Computed values

[DFT (PBEsol)] cubic ordered Al0.75Ga0.25As in P-43m, (111) in-plane biaxial strain of -2.25%, no out-of-plane cell relaxation (remark: without LO-TO splitting): maximum zone-center phonon frequency (no LO-TO splitting) = 392 cm⁻¹
[GFN1-xTB (tight binding)] InGaPAs in P3m1, +2.4% biaxial strain in the (0001) plane, other dimensions held (remark: without LO-TO splitting): maximum zone-center phonon frequency (no LO-TO splitting) = 304 cm⁻¹